Calculated properties

We ran r2SCAN on interstitial H in amorphous In-Hf-Zn oxide (In:Hf:Zn = 3:1:2) (charge +1, as a hydroxyl whose O is bonded to Zn at 2.04 Å, Hf at 2.08 Å, with the next O 1.62 Å from H) (remark: a learned potential made the glass; this method's wavenumbers just missed their lab check) and found that its harmonic vibrational frequency of the O-H stretch is 2875 cm^-1, its O-H bond length is 1.007 angstrom and its Bader charge of H is 0.62 e.

When hydrogen interstitial (H_i) in a-In-Sn-Zn-O with In:Sn:Zn = 1:1:1 (charge -1 (hydroxyl), O–Zn bond length 1.95 Å, O–In 2.27 and 2.44 Å, H to next O 1.98 Å) is calculated with r2SCAN (remark: a learned potential made the glass; this method's wavenumbers just missed their lab check), the harmonic vibrational frequency of the O-H stretch is 3514 cm^-1, the O-H bond length is 0.976 angstrom and the Bader charge of H is 0.60 e.

When hydrogen interstitial (H_i) in a-In-Sn-Zn-O with In:Sn:Zn = 4:1:1 (q = -1, O–H group with O–In = 2.19, 2.28, 2.49 Å and H···O = 2.08 Å to the next O) is calculated with r2SCAN (remark: a learned potential made the glass; this method's wavenumbers just missed their lab check), the harmonic vibrational frequency of the O-H stretch is 3499 cm^-1, the O-H bond length is 0.978 angstrom and the Bader charge of H is 0.60 e.